DFT results

CaSe(100) [Fm-3m] grown on SrSnO₃(010) [Pnma] | r2SCAN+rVV10 with HSE06 band edges | valence-band edge of the film above that of the substrate 2.78 eV | conduction-band edge of the film above that of the substrate 2.06 eV
Co(100) [Fm-3m]/CaS(100) [Fm-3m] | r2SCAN+rVV10 with HSE06 band edges (remark: this method failed a lab check: a barrier's change between two metals on one substrate) | electron barrier height 0.661 eV | hole barrier height 2.73 eV
Fm-3m NaBr(100) on Amm2 BaTiO3(100), fit 3 | r2SCAN+rVV10 | work of interfacial separation 0.389 J/m^2 | shortest film–substrate distance 2.52 Å | interfacial dipole shift 0.163 eV
Tb on InAs(110) | DFT (r2SCAN) | specific interfacial energy -3.41 J/m^2
PdTe₂(0001) [P-3m1]/BAs(110) [F-43m] | r2SCAN+rVV10 with HSE06 band edges (remark: this method failed a lab check: a barrier's change between two metals on one substrate) | electron barrier height 1.30 eV | hole barrier height 0.458 eV
Fe(110) coating on ZrO₂(001) (tetragonal zirconia structure) | r2SCAN+rVV10 | metal–substrate distance 1.51 Å
monolayer GaSe on Y(0001) | r2SCAN+rVV10 with HSE06 band edges (remark: the sheet didn't stay whole; this method failed a lab check: a barrier's change between two contacts, against spectra) | electron barrier height 1.95 eV | hole barrier height 1.04 eV
Bi(01-12) [R-3m]/HfO₂(11-1) [P2₁/c] junction | r2SCAN+rVV10 | shortest film–substrate distance 2.50 Å | interfacial dipole shift 0.0108 eV
Sc2Hf4Ta3 [P63/mcm] | DFT-PBEsol | D_calc 12.26 g cm⁻³ | decomposition energy (negative if stable) 121 meV/atom | total density of states (TDOS) at EF 0.58 per eV per atom
Hf(0001) coating on HfO₂(101) (tetragonal zirconia structure) | r2SCAN+rVV10 | metal–substrate distance 1.19 Å
Li4TeO5 [P-1] | DFT (r2SCAN) | magnetic moment 0.00 Bohr magnetons per atom
K₀.₅Na₀.₅NbO₃/KTa₀.₂₅Nb₀.₇₅O₃ heterojunction, pseudomorphic on K₀.₅Na₀.₅NbO₃(001) | a dielectric-dependent hybrid+SOC | valence-band edge of the first layer above that of the second layer 0.0442 eV | computed energy gap of the first layer 3.07 eV | computed energy gap of the second layer 3.08 eV